r2SCAN+rVV10 predicts that a surface O atom (bonded to H and 2 Al, and to W of the adsorbate; donating 2 H bonds to O; level with the adsorbate-free surface's top heavy atom) beside the adsorbed product of the step O-H* + O-WF5* → (O)2WF4* + HF (earlier: WF6 binds at O-H and loses F as HF) on (0001)-oriented α-Al2O3 with its surface hydroxylated to 15.3 bridging OH per nm² (0.73 nm⁻² coverage) (remark: the product may have lower forms) has a bond length O-H of 0.98 Å, a shortest bond length O-Al of 1.87 Å, a longest bond length O-Al of 2.01 Å, a bond length O-W (to the adsorbate) of 2.26 Å and a shortest hydrogen-bond length from H to its acceptor (donated to O) of 2.02 Å.

r2SCAN+rVV10 predicts that a surface O atom (bonded to H and 2 Zr, and to Ta of the adsorbate; 0.1 Å above the adsorbate-free surface's top heavy atom) beside the adsorbed product of the step O-H* + Ta(NtBu)(NEt2)3 → O-Ta(NtBu)(NEt2)2* + HNEt2 on monoclinic ZrO2(001) hydroxylated to 7.5 bridged OH groups/nm² (0.93 nm⁻² coverage) (remark: the product may have lower forms) has a bond length O-H of 0.96 Å, a shortest bond length O-Zr of 2.19 Å, a longest bond length O-Zr of 2.38 Å and a bond length O-Ta (to the adsorbate) of 2.17 Å.

r2SCAN+rVV10 predicts that a surface O atom (bonded to H and 2 Ga; 0.1 Å below the adsorbate-free surface's top heavy atom) beside the adsorbed product of the step H2 → H* + H* (H2 dissociates at a bond to H) on bare β-Ga2O3(010) (coverage 0.73 per nm²) (remark: the surface is metastable, as it has a lower form; the product may have lower forms) has a bond length O-H of 0.96 Å, a shortest bond length O-Ga of 1.93 Å and a longest bond length O-Ga of 1.95 Å.

r2SCAN+rVV10 predicts that an O atom (in OH; bonded to H, and to Ti of the surface) of the adsorbed product of the step H2O → OH* + H* (H2O dissociates at a bond to H) on clean TiN(100) (0.86 nm⁻² coverage) (remark: the product may have lower forms) has a bond length O-H of 0.97 Å, a bond length O-Ti (to the surface) of 1.83 Å and a height above the adsorbate-free surface's top heavy atom of 2.0 Å.

r2SCAN+rVV10 predicts that an O atom (in C4H10O2P; bonded to H and P, and to W of the surface) of reacted BuPO3H2 (split into C4H10O2P (on W) and OH (on W)) on bare W(110) surface (0.67 nm⁻² coverage) (remark: other products may be lower) has a bond length O-H of 0.97 Å, a bond length O-P of 1.70 Å, a bond length O-W (to the surface) of 2.33 Å and a height above the adsorbate-free surface's top heavy atom of 2.3 Å.

r2SCAN+rVV10 predicts that an O atom (in a molecule with no bond to the surface; bonded to H and O; donating an H bond to O; one of 2 alike) of intact adsorbed H2O2 on amorphous InGaZnO4 with 6.9 OH per nm² (coverage 0.86 per nm²) (remark: one small patch, and a learned potential made the glass; the surface is metastable, as it has a lower form) has a bond length O-H of 1.00 Å, a bond length O-O of 1.46 Å, a hydrogen-bond length from H to its acceptor (donated to O) of 1.69 Å and a height above the adsorbate-free surface's top heavy atom of -1.8 Å.

r2SCAN+rVV10 gives a surface O atom (bonded to H and Zn, and to Zn of the adsorbate; donating an H bond to O; 0.6 Å above the adsorbate-free surface's top heavy atom; one of 2 alike) beside reacted ZnEt2 (split into C2H5Zn (on O) and C2H5 (on Zn)) on (0001)-oriented wurtzite-phase ZnO, surface-hydroxylated to 5.6 bridging OH groups/nm² (0.92 nm⁻² coverage) (remark: the slab has an unscreened polarization field; other products may be lower) a bond length O-H of 0.97 Å, a bond length O-Zn of 1.96 Å, a bond length O-Zn (to the adsorbate) of 1.89 Å and a hydrogen-bond length from H to its acceptor (donated to O) of 1.97 Å.

r2SCAN+rVV10 predicts that a surface O atom (bonded to H, and to C of the adsorbate; 2.2 Å above the adsorbate-free surface's top heavy atom) beside reacted COS (turned into CHO2S (with OH from the slab, on Hf)) on hydroxylated monoclinic HfO2(-111), with 2.3 terminal OH and 2.3 bridging OH per nm² (coverage 0.76 per nm²) (remark: other products may be lower) has a bond length O-H of 0.97 Å and a bond length O-C (to the adsorbate) of 1.33 Å.